First-principles data

formula; symmetry; functional; theoretical band gap [eV]
ordered In0.25Ga0.25Al0.5P0.5Sb0.25As0.25; No. 8; r²SCAN; 0.3